Simulation summary

According to optB88-vdW//rev-vdW-DF2, Ti(NH)Br₃* → TiNBr₃* + H* on N/Ti-terminated TiN(100) (remark: the same calculation in rev-vdW-DF2 missed its lab check) has an energy barrier for the surface reaction from the adsorbed initial state of 1.61 eV.
At the harmonic transition-state theory on rev-vdW-DF2 level, SiFI₂* → SiFI* + I* on Co/Si-terminated CoSi(100) (remark: this method missed its lab check on barriers) shows a log10 of the forward rate constant in s⁻¹ at 200 °C of 10.2, a log10 of the forward rate constant in s⁻¹ at 300 °C of 10.6, a log10 of the forward rate constant in s⁻¹ at 400 °C of 10.9 and a log10 of the reverse reaction rate per site in s⁻¹ at unit coverages and 300 °C of 10.9.
According to a collision-limit estimate on r2SCAN-D4//PBE0-D3(BJ), the gas-phase reaction [Sc(iPr)3]2 → 2 Sc(iPr)3 (remark: not checked against measurements) has a log10(k∞,max/s⁻¹) at 200 °C of 2.0, a log10(k∞,max/s⁻¹) at 300 °C of 5.3 and a log10(k∞,max/s⁻¹) at 400 °C of 7.6.
At the LAK on r2SCAN geometries level, an In atom (with a share of the trapped electrons; neighbours O at 2.16, 2.16 and 2.28 Å; nearest metal Zn at 2.73 Å; 3.01 Å from the defect) at interstitial H (charge -1; as a hydroxyl; nearest metals In at 2.6 Å, Zn at 2.7 Å, In at 2.8 Å, Zn at 2.8 Å and Zn at 2.9 Å) in amorphous indium zinc oxide with an atomic In:Zn ratio of 1:2 (remark: such values missed their lab check, which had only other elements; a learned potential made the glass; metals trap two of the electrons, and in HSE06 such forms are almost never as stable as charge +1; includes a lasting rearrangement of the glass; the sign means little, as η is near 1) shows a ¹¹⁵In C_Q of 303 MHz and an asymmetry parameter of the nuclear quadrupole interaction of 0.91.
According to r2SCAN + Boltzmann transport with electron-phonon scattering, silver monoxide in #131 (remark: this method missed its lab check on Hall coefficients for a constant mean free path) has a low-field ordinary Hall constant at 295 K for a field applied along the a direction (positive if hole-like) of -1.99 ×10⁻¹⁰ m³/C, an ordinary Hall coefficient R0 in the low-field limit (T = 295 K, H ∥ c, negative for electrons) of 1.22 ×10⁻¹⁰ m³/C, an ordinary Hall coefficient R0 in the weak-field limit at 295 K, averaged over directions (negative for electron-like carriers) of -0.916 ×10⁻¹⁰ m³/C and a phonon-limited μH at 295 K (from directional averages) of 0.86 cm²/(V s).
According to PBEsol on HSE06 geometries, an aluminum-on-gallium substitution paired with a fluorine interstitial (Al_{Ga}–Fᵢ) in IGZO in #10 (Ga and Zn ordered in rows, charge +2, spin 3/2, about C1 symmetry, nucleus: O with 1 Ga at 1.85 Å and 1 Al at 1.96 Å, with the most spin) has a ¹⁷O isotropic hyperfine coupling constant of -8.00 MHz, an anisotropic ¹⁷O hyperfine coupling constant b (A∥ = a + 2b) of -24.1 MHz, an oxygen-17 quadrupole coupling constant (QCC) of -6.12 MHz and a N↑ − N↓ in the atom's Voronoi cell of 0.484 electrons.
According to r2SCAN+rVV10, trisilylamine adsorbed on θ-TaN(0001), with a full layer of NH in the places of the next N (coverage 1.12 per nm², intact) (remark: an idealized termination) has a closest nonbonded contact between adsorbate Si and surface H of 3.01 angstrom.
At the DD-RSH-CAM level, interstitial Mo in alpha-AlF3 in R-3c shows a d_min(Mo–F), q = +5 of 1.87 angstrom, a d_min(Mo–F), q = +4 of 1.94 angstrom, a d_min(Mo–F), q = +3 of 2.03 angstrom, a d_min(Mo–F), q = +2 of 2.04 angstrom, a d_min(Mo–F), q = +1 of 2.09 angstrom and a d_min(Mo–F), q = 0 of 2.03 angstrom.